First-principles data

According to DFT (r2SCAN), tetragonal Ce₃Ta₂N₆ [I4/mmm, #139] has a heat of formation of -1.6 eV per atom.
According to DFT (r2SCAN), monoclinic K₂(O₂)F₂ [P2₁/c, #14] has a net spin moment of 0.2 μB/atom.
At the r²SCAN+rVV10 level, K4Y3MnS8 [R-3m] shows a net spin moment of 0.2 μB/atom.
According to DFT (r2SCAN), cubic SrRh₂ [Fd3̄m, #227] has a Sr 4d partial density of states at the Fermi level per eV per Sr atom of 0.14 and a Rh 4d partial density of states at the Fermi level per eV per Rh atom of 1.03.
At the r²SCAN+rVV10 level, monoclinic Na₂U₂SnSe₆ [C2/m, #12] shows a μ_U of 2.05 Bohr magnetons.
At the r²SCAN+rVV10 level, rhombohedral C₈H₂Cu₂O₆ [R3̄, #148] shows a NN H–C separation of 1.08 Å, a NN C–O separation of 1.26 Å, a NN C–C separation of 1.39 Å and a NN Cu–O separation of 1.92 Å.
At the DFT (r2SCAN) level, tetragonal VPt₆Al [P4/mmm, #123] shows a mean Bader charge on vanadium atoms of 1.44 e, a mean Bader charge on platinum atoms of -0.60 e and a mean Bader charge on aluminum atoms of 2.13 e.
According to DFT (r2SCAN), orthorhombic Mg₂InNbN₄ [Pmn2₁, #31] has an electron effective mass along a of 0.91 m_e, an electron effective mass along the c axis of 1.3 m_e and an electron effective mass along [010] of 2.2 m_e.
According to DFT (r2SCAN), SrAlSn [P-6m2] has a heat of formation of -0.5 eV per atom.
At the DFT (r2SCAN) level, hexagonal Cr₄ZnGaN₂ [P6̄m2, #187] shows a logarithmic volume derivative of the magnetic moment of 0.98 and a bulk modulus of elasticity of 140 GPa.
At the DFT (r2SCAN) level, orthorhombic Sr₃MgPt₃ [Cmcm, #63] shows a CIELAB lightness L* of 70, a colour parameter a* of 7, a CIE 1976 b* coordinate of 9 and a chroma in the CIE L*a*b* colour space of 11.
According to DFT (r2SCAN), orthorhombic TaV₂C [Cmcm, #63] has a calculated band gap in the presence of spin-orbit coupling of 0.00 eV.